Formula & System & Theory & Remark & Activation barrier (from the adsorbed state) [eV] & Transition-state energy (relative to the separated reactants) [eV] & Reverse barrier (from the adsorbed products) [eV] & Overall barrier (largest rise from any state to a later one, desorption included) [eV] \\
\hline
β-Si$_3$N$_4$(0001), surface coverage 6.0 NH$_2$ nm⁻² and 6.0 NH nm⁻² & reaction N-Hf(NH2)(NEtMe)2* + NH3 → N-Hf(NH2)2(NEtMe)* + HNEtMe (co-reactant's ligand exchange; following N-H* + Hf(NEtMe)4 → N-Hf(NEtMe)3* + HNEtMe and then N-Hf(NEtMe)3* + NH3 → N-Hf(NH2)(NEtMe)2* + HNEtMe; the grafted Hf is bonded to one NH and one NH2 of the surface), in-plane supercell area 1.50 nm² & RPBE//r2SCAN+rVV10 & r2SCAN+rVV10 missed its lab check on barriers & 0.49 & 0.43 & 0.34 & 0.49 \\